(101) face of alpha-cristobalite SiO<sub>2</sub> carrying 4.9 hydroxyls per square nanometre as single silanols, Sb atom (in I2Sb; bonded to 2 I, and to O of the surface) of the adsorbed product of the step O-H* + SbI3 → O-SbI2* + HI, coverage = 0.61/nm2; r²SCAN ΔSCF on r²SCAN+rVV10 geometries (remark: not checked against measurements; the product may have lower forms; less sure, as electrons probably drifted into a level that the hole pulls down); Sb 3d5/2 BE shift from Sb with 3 bonded I neighbors in SbI<sub>3</sub> vapor -0.36 eV; final-state term of ΔBE(Sb 3d5/2) vs. gas-phase SbI<sub>3</sub> (reference Sb bonded to 3 I) -0.33 eV
hydroxylated α-Al2O3(0001), with 15.3 bridging OH per nm², Sb atom (in C4H10O2Sb; bonded to 2 O, and to O of the surface) of the adsorbed product of the step O-H* + Sb(OEt)3 → O-Sb(OEt)2* + EtOH, coverage 0.73 per nm²; r²SCAN ΔSCF on r²SCAN+rVV10 geometries (remark: not checked against measurements; the product may have lower forms; less sure, as electrons probably drifted into a level that the hole pulls down); core-level Sb 3d5/2 binding-energy shift (relative to Sb bonded to 3 O in gaseous Sb(OEt)3) -1.62 eV; final-state (screening) part of the Sb 3d5/2 shift (relative to Sb bonded to 3 O in gaseous Sb(OEt)3) -0.92 eV